Relaxed structures from a DFT study of Mg on Hf's site in a stack of monoclinic HfO2(010) between Mo(110) electrodes

They can include metastable forms and reference structures, such as a clean host or a free molecule. Learned potentials proposed many of the starting structures, and made any amorphous part.

A periodic cell (Hf55MgMo75O112), relaxed in r2SCAN:
243
Lattice="10.59 0 0 -1.6816 10.0883 0 0.6864 0.2743 29.7696" pbc="T T T"
Mo 3.67 1.597 0.004
Mo 1.233 3.591 0.032
Mo 6.816 7.613 0.017
Mo 9.141 2.894 0.064
Mo 1.411 6.306 0.111
Mo 1.705 8.896 0.067
Mo 9.007 0.205 0.165
Mo 6.68 5.004 0.17
Mo 4.967 0.578 2.144
Mo 7.617 1.227 2.177
Mo -0.192 1.91 2.236
Mo 2.471 2.593 2.196
Mo 5.17 3.255 2.16
Mo 7.925 3.949 2.181
Mo -0.015 4.59 2.211
Mo 2.745 5.289 2.151
Mo 5.405 5.931 2.182
Mo 8.173 6.671 2.196
Mo 0.27 7.254 2.198
Mo 3.032 7.979 2.156
Mo 5.71 8.642 2.171
Mo 8.451 9.333 2.2
Mo 0.556 9.985 2.177
Mo 8.874 0.227 4.406
Mo 1.002 0.903 4.391
Mo 3.714 1.578 4.379
Mo 6.424 2.254 4.385
Mo 9.123 2.909 4.422
Mo 1.264 3.596 4.384
Mo 3.961 4.267 4.381
Mo 6.67 4.947 4.394
Mo 9.387 5.595 4.412
Mo 1.514 6.271 4.382
Mo 4.221 6.952 4.396
Mo 6.939 7.628 4.375
Mo -0.936 8.309 4.42
Mo 1.782 8.971 4.372
Mo 4.476 9.643 4.41
Mo 4.954 0.542 6.597
Mo 7.64 1.234 6.614
Mo 10.365 1.907 6.633
Mo 2.524 2.595 6.582
Mo 5.213 3.26 6.596
Mo 7.905 3.936 6.632
Mo 0.041 4.605 6.624
Mo 2.743 5.273 6.606
Mo 5.472 5.966 6.605
Mo 8.147 6.599 6.636
Mo 0.293 7.291 6.553
Mo 2.988 7.946 6.603
Mo 5.691 8.636 6.628
Mo 8.419 9.324 6.613
Mo 0.558 10 6.611
Mo 6.409 2.295 8.717
Mo 9.183 2.863 8.742
Mo 9.572 5.596 8.724
Mo 4.136 6.962 8.718
Mo -0.958 8.303 8.748
Mo 1.627 8.97 8.693
Mo 8.766 0.175 8.797
Mo 1.135 0.896 8.773
Mo 3.822 1.737 8.79
Mo 1.465 3.454 8.783
Mo 4.002 4.344 8.827
Mo 6.551 4.964 8.824
Mo 7.114 7.624 8.831
Mo 1.47 6.257 8.901
Mo 4.58 9.615 8.903
O 4.379 0.136 9.947
O 0.218 9.3 10.325
O 6.884 3.492 10.394
O 9.501 4.241 10.392
O 4.12 8.204 10.424
O 9.1 1.497 10.48
O 7.154 6.165 10.467
O 1.429 6.44 10.966
Hf 0.081 2.664 11.272
Hf 5.526 7.116 11.322
Hf -0.304 7.419 11.363
Mg 5.394 2.673 11.589
Hf 2.694 4.941 11.64
Hf 7.975 4.678 11.763
Hf 7.378 9.983 11.798
Hf 2.122 9.781 11.854
O 0.161 0.9 12.346
O 5.355 0.867 12.387
O 4.383 5.902 12.368
O 9.611 5.91 12.493
O 1.346 3.582 12.637
O 5.96 8.6 12.69
O 0.662 8.492 12.839
O 8.586 8.538 12.775
O 9.303 3.419 12.885
O 3.975 3.522 12.856
O 6.661 3.545 12.945
O 6.944 6.07 13.007
O 3.204 8.553 13.027
O 2.749 0.904 13.103
O 8.036 0.921 13.189
O 1.925 5.865 13.389
Hf -0.619 9.888 13.847
Hf 0.145 4.879 13.909
Hf 5.362 4.857 13.91
Hf 4.627 9.911 13.853
Hf 2.76 2.609 14.284
Hf 7.243 7.663 14.308
Hf 8.025 2.617 14.365
Hf 1.963 7.62 14.399
O 1.003 1.559 14.911
O 6.307 1.54 15.004
O 0.146 6.611 14.996
O 5.447 6.633 14.958
O 8.665 9.032 15.326
O 1.523 3.969 15.427
O 4.158 3.988 15.394
O 9.467 3.995 15.381
O 6.041 9.032 15.403
O 0.713 9.054 15.444
O 6.796 4.021 15.485
O 3.396 9.049 15.454
O 3.655 1.553 15.794
O 8.96 1.553 15.836
O 8.109 6.579 15.777
O 2.819 6.606 15.922
Hf 0.123 2.589 16.462
Hf 5.402 2.598 16.494
Hf 4.588 7.641 16.504
Hf -0.729 7.659 16.483
Hf 2.821 4.838 16.936
Hf 8.116 4.857 16.927
Hf 2.003 9.903 16.919
Hf 7.287 9.903 16.906
O 10.739 0.838 17.533
O 5.412 0.872 17.593
O 4.591 5.878 17.572
O 9.864 5.909 17.566
O 1.399 3.464 17.948
O 6.698 3.46 17.975
O 9.346 3.46 18.023
O 0.571 8.508 17.954
O 5.859 8.518 17.954
O 8.496 8.504 18.014
O 4.047 3.458 18.056
O 3.215 8.515 18.076
O 8.074 0.846 18.427
O 2.785 0.854 18.437
O 7.224 5.904 18.429
O 1.946 5.886 18.46
Hf 0.178 4.86 19.069
Hf 5.474 4.853 19.088
Hf -0.654 9.9 19.064
Hf 4.63 9.899 19.087
Hf 2.763 2.593 19.523
Hf 8.066 2.597 19.503
Hf 1.923 7.638 19.523
Hf 7.213 7.642 19.509
O 1.003 1.562 20.127
O 0.153 6.612 20.139
O 6.308 1.556 20.167
O 5.449 6.608 20.155
O 9.484 3.991 20.528
O 8.64 9.023 20.517
O 1.548 3.993 20.634
O 4.196 3.988 20.575
O 6.845 3.989 20.633
O 0.697 9.034 20.633
O 3.349 9.031 20.576
O 5.99 9.023 20.643
O 8.962 1.555 21.009
O 8.091 6.599 21.032
O 3.646 1.57 21.057
O 2.798 6.604 21.066
Hf 0.133 2.611 21.658
Hf 5.432 2.602 21.676
Hf -0.738 7.646 21.66
Hf 4.565 7.626 21.694
Hf 8.132 4.848 22.101
Hf 2.854 4.855 22.128
Hf 1.987 9.89 22.104
Hf 7.278 9.897 22.08
O 10.749 0.829 22.686
O 5.438 0.851 22.745
O 9.91 5.871 22.697
O 4.631 5.869 22.753
O 9.374 3.433 23.144
O 1.457 3.481 23.139
O 6.74 3.451 23.142
O 0.535 8.522 23.146
O 3.18 8.503 23.246
O 5.819 8.496 23.182
O 8.469 8.487 23.177
O 4.099 3.466 23.269
O 8.085 0.8 23.614
O 2.866 0.797 23.692
O 2.007 5.897 23.696
O 7.277 5.882 23.682
Hf 0.198 4.883 24.235
Hf -0.72 9.91 24.247
Hf 5.522 4.834 24.305
Hf 4.578 9.907 24.27
Hf 2.839 2.572 24.694
Hf 8.158 2.563 24.663
Hf 1.839 7.668 24.716
Hf 7.171 7.664 24.693
O 1.066 1.61 25.175
O 0.077 6.653 25.248
O 6.405 1.507 25.37
O 5.395 6.599 25.363
O 9.513 4.009 25.579
O 8.51 9.073 25.65
O 6.924 3.893 25.799
O 4.301 4.037 25.842
O 3.217 9.07 25.782
O 1.609 3.941 25.907
O 0.55 8.992 25.875
O 5.863 8.994 25.895
O 9.238 1.497 26.092
O 3.871 1.678 26.249
O 2.68 6.661 26.338
O 7.979 6.691 26.317
Hf 4.436 7.673 26.814
Hf 0.335 2.567 26.899
Hf 9.726 7.691 26.87
Hf 5.682 2.559 27
Hf 8.279 4.837 27.169
Hf 2.958 4.86 27.205
Hf 1.564 10.14 27.237
Hf 7.001 10.056 27.217
O 1.51 1.037 27.61
O 10.035 5.827 27.623
O 7.218 1.328 27.918
O 9.331 3.265 27.931
O 4.53 6.001 28.062
O 6.626 4.104 28.312
O 8.527 9.063 28.308
O 4.969 0.348 28.381
Mo 1.718 1.283 29.639
Mo 4.604 4.467 29.648
Mo 10.095 6.026 29.61
Mo 5.057 9.986 29.556
Mo 5.003 7.289 29.721
Mo -0.264 8.571 29.694
Mo 7.196 2.485 29.756

A periodic cell (Hf55MgMo75O112), relaxed in r2SCAN:
243
Lattice="10.59 0 0 -1.6816 10.0883 0 0.6864 0.2743 29.7696" pbc="T T T"
Mo 3.659 1.612 0
Mo 1.232 3.597 0.027
Mo 6.801 7.627 0.017
Mo 9.132 2.896 0.057
Mo 1.391 6.324 0.114
Mo 1.684 8.902 0.068
Mo 8.995 0.213 0.167
Mo 6.676 5.012 0.157
Mo 4.949 0.591 2.137
Mo 2.726 5.297 2.148
Mo 7.604 1.241 2.171
Mo -0.214 1.925 2.239
Mo 2.449 2.598 2.195
Mo 5.159 3.269 2.15
Mo 7.904 3.964 2.182
Mo -0.043 4.605 2.196
Mo 5.393 5.945 2.178
Mo 8.149 6.686 2.206
Mo 0.245 7.267 2.204
Mo 3.012 7.992 2.151
Mo 5.693 8.652 2.166
Mo 8.436 9.346 2.205
Mo 0.534 9.997 2.179
Mo 8.851 0.242 4.413
Mo 0.974 0.914 4.399
Mo 3.691 1.6 4.37
Mo 6.403 2.275 4.378
Mo 9.105 2.935 4.414
Mo 1.237 3.614 4.39
Mo 3.94 4.287 4.365
Mo 6.65 4.963 4.402
Mo 9.364 5.618 4.431
Mo 1.476 6.285 4.367
Mo 4.204 6.976 4.378
Mo 6.93 7.646 4.38
Mo -0.962 8.322 4.441
Mo 1.754 8.99 4.359
Mo 4.462 9.668 4.396
Mo 2.483 2.609 6.55
Mo 2.952 7.959 6.528
Mo 4.922 0.56 6.581
Mo 7.634 1.27 6.595
Mo 10.333 1.913 6.623
Mo 5.179 3.268 6.595
Mo 7.875 3.954 6.648
Mo -0.001 4.625 6.618
Mo 2.709 5.284 6.582
Mo 5.453 5.996 6.594
Mo 0.281 7.323 6.603
Mo 5.677 8.659 6.639
Mo 8.391 9.323 6.65
Mo 0.544 10.032 6.62
Mo 8.102 6.622 6.695
Mo 4.02 7.065 8.644
Mo 1.142 0.893 8.729
Mo 6.332 2.285 8.692
Mo 9.162 2.852 8.738
Mo 1.346 3.53 8.75
Mo 3.875 4.38 8.698
Mo 1.762 8.941 8.703
Mo 8.76 0.203 8.808
Mo 9.482 5.614 8.76
Mo -0.962 8.304 8.8
Mo 4.519 9.726 8.76
Mo 3.768 1.696 8.909
Mo 6.385 5.061 8.896
Mo 6.998 7.656 8.937
Mo 1.389 6.171 8.96
O 3.45 8.584 10.251
O 0.363 9.263 10.317
O 6.654 3.533 10.383
O 9.334 4.213 10.363
O 9.038 1.477 10.521
O 6.684 6.301 10.66
O 3.716 1.523 10.812
O 1.474 6.469 10.977
Hf -0.013 2.673 11.313
Hf 4.979 7.466 11.293
Hf -0.292 7.429 11.403
Mg 5.319 2.526 11.656
Hf 7.829 4.739 11.709
Hf 2.67 4.899 11.672
Hf 2.168 9.827 11.743
Hf 7.455 9.916 11.793
O 5.551 0.702 12.344
O 0.257 0.865 12.276
O 4.432 5.851 12.283
O 9.642 5.862 12.415
O 1.325 3.548 12.637
O 6.05 8.539 12.668
O 9.266 3.423 12.85
O 0.768 8.507 12.818
O 8.685 8.493 12.777
O 3.952 3.515 12.852
O 6.633 3.48 12.913
O 3.392 8.38 12.915
O 8.161 0.843 13.248
O 2.882 0.819 13.267
O 7.129 5.902 13.255
O 1.948 5.827 13.384
Hf 5.386 4.849 13.898
Hf 0.122 4.873 13.892
Hf 4.707 9.846 13.875
Hf -0.547 9.88 13.861
Hf 2.775 2.585 14.298
Hf 8.03 2.598 14.332
Hf 2.023 7.618 14.345
Hf 7.294 7.612 14.309
O 0.993 1.557 14.886
O 0.148 6.622 14.935
O 5.426 6.644 14.911
O 6.307 1.516 14.967
O 8.707 9.019 15.323
O 1.524 3.964 15.429
O 4.177 3.972 15.384
O 9.469 3.984 15.358
O 0.752 9.024 15.446
O 3.406 9.03 15.4
O 6.078 8.995 15.421
O 6.804 3.993 15.487
O 3.652 1.564 15.848
O 8.115 6.59 15.843
O 8.956 1.557 15.855
O 2.819 6.598 15.912
Hf 0.131 2.583 16.455
Hf 5.426 2.579 16.484
Hf -0.692 7.639 16.476
Hf 4.606 7.622 16.496
Hf 2.838 4.824 16.918
Hf 8.132 4.836 16.92
Hf 2.024 9.889 16.914
Hf 7.32 9.889 16.895
O 10.778 0.825 17.514
O 4.627 5.859 17.543
O 9.912 5.877 17.539
O 5.456 0.841 17.567
O 1.423 3.447 17.945
O 6.719 3.44 17.974
O 9.369 3.445 18.018
O 0.597 8.493 17.953
O 5.884 8.497 17.952
O 8.53 8.493 18.016
O 4.072 3.448 18.053
O 3.24 8.496 18.057
O 2.821 0.829 18.449
O 8.111 0.821 18.436
O 7.258 5.877 18.442
O 1.982 5.867 18.462
Hf 0.203 4.845 19.061
Hf 5.495 4.839 19.079
Hf -0.632 9.888 19.058
Hf 4.658 9.882 19.077
Hf 2.784 2.583 19.512
Hf 8.086 2.581 19.493
Hf 1.944 7.625 19.511
Hf 7.235 7.629 19.497
O 1.019 1.553 20.117
O 0.171 6.601 20.126
O 5.462 6.597 20.142
O 6.324 1.542 20.155
O 9.504 3.979 20.52
O 8.659 9.014 20.515
O 1.569 3.981 20.631
O 4.215 3.978 20.57
O 6.862 3.975 20.628
O 0.716 9.02 20.631
O 3.368 9.018 20.562
O 6.01 9.007 20.64
O 8.977 1.547 21.011
O 8.109 6.591 21.03
O 3.662 1.562 21.056
O 2.813 6.595 21.066
Hf 0.152 2.6 21.649
Hf 5.451 2.589 21.666
Hf -0.719 7.636 21.651
Hf 4.584 7.615 21.684
Hf 2.873 4.844 22.12
Hf 8.15 4.838 22.09
Hf 2.005 9.88 22.095
Hf 7.296 9.885 22.072
O 5.459 0.839 22.736
O 10.769 0.819 22.678
O 4.651 5.859 22.743
O 9.932 5.861 22.688
O 6.758 3.44 23.134
O 9.393 3.425 23.138
O 1.476 3.472 23.135
O 0.551 8.512 23.143
O 3.197 8.494 23.24
O 5.834 8.487 23.177
O 8.487 8.477 23.171
O 4.119 3.457 23.265
O 8.104 0.788 23.613
O 2.885 0.786 23.688
O 2.026 5.888 23.695
O 7.295 5.873 23.675
Hf 0.216 4.877 24.227
Hf -0.705 9.9 24.239
Hf 5.541 4.826 24.294
Hf 4.594 9.898 24.263
Hf 2.852 2.563 24.682
Hf 8.173 2.555 24.65
Hf 1.853 7.663 24.708
Hf 7.187 7.658 24.682
O 1.078 1.602 25.167
O 0.09 6.645 25.245
O 6.419 1.502 25.364
O 5.41 6.59 25.354
O 9.533 4.001 25.572
O 8.524 9.069 25.643
O 6.941 3.889 25.782
O 4.318 4.034 25.841
O 3.233 9.062 25.775
O 1.624 3.933 25.901
O 0.564 8.986 25.873
O 5.877 8.986 25.891
O 9.247 1.492 26.092
O 3.885 1.675 26.244
O 2.689 6.657 26.338
O 7.993 6.688 26.309
Hf 4.451 7.662 26.802
Hf 0.345 2.563 26.888
Hf 9.735 7.69 26.865
Hf 5.697 2.565 26.986
Hf 8.297 4.833 27.154
Hf 2.969 4.857 27.196
Hf 1.569 10.144 27.231
Hf 7.001 10.057 27.216
O 1.512 1.031 27.605
O 10.044 5.833 27.631
O 7.212 1.321 27.917
O 9.346 3.263 27.925
O 4.546 5.991 28.055
O 6.659 4.102 28.289
O 8.524 9.065 28.305
O 4.96 0.343 28.391
Mo 1.709 1.289 29.635
Mo 10.06 6.021 29.623
Mo 5.04 9.99 29.558
Mo 4.567 4.49 29.667
Mo 4.987 7.298 29.71
Mo -0.29 8.583 29.698
Mo 7.177 2.499 29.751

A periodic cell (Hf55MgMo75O112), relaxed in r2SCAN:
243
Lattice="10.59 0 0 -1.6816 10.0883 0 0.6864 0.2743 29.7696" pbc="T T T"
Mo 3.678 1.563 0.01
Mo 1.238 3.562 0.036
Mo 6.828 7.582 0.02
Mo 9.148 2.861 0.062
Mo 1.436 6.268 0.119
Mo 1.715 8.862 0.067
Mo 9.02 0.179 0.164
Mo 6.696 4.978 0.181
Mo 4.983 0.536 2.147
Mo 7.632 1.191 2.181
Mo -0.172 1.872 2.243
Mo 2.499 2.559 2.203
Mo 5.187 3.214 2.165
Mo 7.946 3.911 2.19
Mo 0.008 4.544 2.212
Mo 2.761 5.25 2.155
Mo 5.423 5.889 2.188
Mo 8.196 6.633 2.2
Mo 0.29 7.216 2.198
Mo 3.056 7.943 2.159
Mo 5.732 8.605 2.175
Mo 8.468 9.297 2.2
Mo 0.576 9.945 2.186
Mo 8.893 0.182 4.405
Mo 1.029 0.867 4.389
Mo 3.737 1.532 4.386
Mo 6.446 2.205 4.389
Mo 9.145 2.864 4.423
Mo 1.289 3.549 4.395
Mo 3.995 4.223 4.406
Mo 6.685 4.894 4.396
Mo 9.413 5.548 4.414
Mo 1.543 6.231 4.385
Mo 4.242 6.904 4.401
Mo 6.959 7.572 4.376
Mo -0.916 8.263 4.418
Mo 1.808 8.932 4.379
Mo 4.5 9.594 4.424
Mo 4.994 0.515 6.63
Mo 7.676 1.176 6.623
Mo 10.412 1.85 6.628
Mo 2.55 2.545 6.6
Mo 5.24 3.196 6.619
Mo 7.939 3.88 6.631
Mo 0.082 4.553 6.631
Mo 2.77 5.211 6.603
Mo 5.504 5.897 6.637
Mo 8.181 6.54 6.618
Mo 0.331 7.234 6.559
Mo 3.014 7.895 6.612
Mo 5.71 8.563 6.621
Mo 8.474 9.263 6.576
Mo 0.592 9.952 6.62
Mo 3.851 1.64 8.738
Mo 9.208 2.909 8.745
Mo 9.593 5.537 8.709
Mo 4.139 6.883 8.735
Mo -0.939 8.269 8.705
Mo 1.628 8.953 8.699
Mo 8.773 0.091 8.778
Mo 1.553 3.467 8.816
Mo 6.609 4.826 8.816
Mo 7.166 7.579 8.824
Mo 1.067 0.962 8.896
Mo 6.631 2.242 8.871
Mo 4.12 4.22 8.919
Mo 1.525 6.234 8.914
Mo 4.55 9.503 8.908
O 2.706 10.171 9.978
O 9.812 1.233 10.168
O 7.342 0.607 10.257
O 0.193 9.313 10.331
O 7.196 6.059 10.437
O 4.176 8.123 10.423
O 9.518 4.181 10.457
O 1.42 6.489 10.974
Hf 0.162 2.733 11.313
Hf 5.591 7.067 11.313
Hf -0.323 7.456 11.336
Mg 5.285 2.704 11.57
Hf 2.705 5.017 11.67
Hf 7.265 10.058 11.737
Hf 8.039 4.748 11.804
Hf 2.016 9.846 11.868
O 5.217 0.943 12.448
O 4.375 5.96 12.413
O 10.563 1.011 12.491
O 9.6 5.958 12.514
O 1.366 3.637 12.684
O 5.894 8.627 12.668
O 8.493 8.612 12.749
O 6.658 3.586 12.801
O 9.316 3.459 12.924
O 3.96 3.573 12.885
O 0.575 8.543 12.858
O 6.942 6.118 12.998
O 3.117 8.61 13.003
O 2.618 0.984 13.066
O 7.933 0.982 13.138
O 1.894 5.924 13.398
Hf -0.714 9.948 13.841
Hf 4.561 9.946 13.816
Hf 0.14 4.918 13.949
Hf 5.363 4.879 13.905
Hf 2.735 2.647 14.305
Hf 7.202 7.728 14.297
Hf 8.007 2.629 14.358
Hf 1.917 7.678 14.406
O 1.001 1.592 14.97
O 6.287 1.575 14.999
O 0.122 6.645 15.018
O 5.43 6.657 14.955
O 8.621 9.069 15.329
O 1.508 4.013 15.438
O 4.15 4.025 15.404
O 9.453 4.028 15.405
O 6.79 4.05 15.425
O 3.359 9.081 15.439
O 5.998 9.076 15.393
O 0.669 9.096 15.459
O 3.647 1.576 15.782
O 8.942 1.576 15.813
O 8.08 6.619 15.763
O 2.793 6.644 15.918
Hf 0.099 2.621 16.48
Hf 5.381 2.622 16.486
Hf -0.764 7.7 16.489
Hf 4.56 7.674 16.488
Hf 2.806 4.88 16.942
Hf 8.095 4.898 16.913
Hf 1.97 9.931 16.922
Hf 7.249 9.932 16.908
O 5.381 0.903 17.594
O 10.688 0.873 17.556
O 4.567 5.916 17.574
O 9.83 5.945 17.572
O 6.677 3.498 17.946
O 5.829 8.548 17.948
O 1.377 3.496 17.955
O 9.317 3.496 18.029
O 0.539 8.536 17.965
O 8.462 8.536 18.013
O 4.025 3.489 18.057
O 3.184 8.547 18.07
O 2.75 0.889 18.427
O 8.036 0.882 18.414
O 7.199 5.934 18.423
O 1.919 5.918 18.46
Hf 0.151 4.89 19.071
Hf 5.454 4.879 19.082
Hf -0.682 9.929 19.069
Hf 4.602 9.925 19.083
Hf 2.743 2.623 19.526
Hf 8.045 2.625 19.503
Hf 1.9 7.667 19.526
Hf 7.189 7.665 19.51
O 0.989 1.586 20.136
O 0.133 6.637 20.145
O 6.286 1.583 20.162
O 5.428 6.631 20.155
O 9.466 4.014 20.532
O 8.62 9.043 20.519
O 1.528 4.019 20.636
O 4.178 4.012 20.574
O 6.825 4.014 20.625
O 5.968 9.048 20.64
O 0.675 9.061 20.637
O 3.329 9.052 20.573
O 8.944 1.574 21.001
O 8.071 6.62 21.031
O 3.629 1.59 21.054
O 2.779 6.626 21.066
Hf 0.115 2.632 21.661
Hf 5.412 2.622 21.676
Hf 4.545 7.647 21.695
Hf 9.833 7.667 21.666
Hf 2.836 4.875 22.129
Hf 8.114 4.868 22.101
Hf 1.97 9.911 22.106
Hf 7.26 9.917 22.079
O 10.73 0.848 22.69
O 5.424 0.869 22.743
O 9.892 5.889 22.701
O 4.614 5.889 22.754
O 1.442 3.496 23.142
O 6.724 3.47 23.139
O 9.355 3.451 23.145
O 0.519 8.538 23.149
O 3.163 8.522 23.245
O 5.804 8.513 23.181
O 8.451 8.506 23.178
O 4.082 3.484 23.268
O 8.069 0.818 23.612
O 2.852 0.814 23.692
O 1.991 5.912 23.696
O 7.26 5.899 23.682
Hf 0.182 4.896 24.237
Hf -0.733 9.925 24.249
Hf 5.507 4.85 24.304
Hf 4.565 9.922 24.269
Hf 2.829 2.587 24.7
Hf 8.145 2.577 24.667
Hf 1.829 7.681 24.718
Hf 7.158 7.678 24.697
O 1.057 1.62 25.18
O 0.068 6.664 25.249
O 6.39 1.524 25.366
O 5.384 6.612 25.369
O 9.502 4.019 25.581
O 8.5 9.083 25.653
O 6.912 3.907 25.802
O 4.288 4.046 25.839
O 3.208 9.079 25.781
O 1.599 3.949 25.915
O 0.54 9.003 25.876
O 5.852 9.008 25.896
O 9.227 1.505 26.092
O 3.862 1.685 26.254
O 2.676 6.668 26.335
O 7.972 6.697 26.314
Hf 4.425 7.686 26.82
Hf 0.328 2.569 26.906
Hf 9.718 7.696 26.871
Hf 5.676 2.567 27.003
Hf 8.268 4.844 27.175
Hf 2.951 4.867 27.21
Hf 1.56 10.144 27.241
Hf 6.999 10.06 27.221
O 1.503 1.034 27.617
O 10.03 5.827 27.62
O 7.206 1.324 27.912
O 9.322 3.27 27.935
O 4.518 6.007 28.069
O 6.619 4.096 28.322
O 8.525 9.044 28.308
O 4.971 0.316 28.384
Mo 4.623 4.433 29.638
Mo 10.109 6 29.604
Mo 5.068 9.96 29.553
Mo 1.731 1.254 29.651
Mo 5.016 7.264 29.731
Mo -0.249 8.535 29.699
Mo 7.201 2.458 29.764
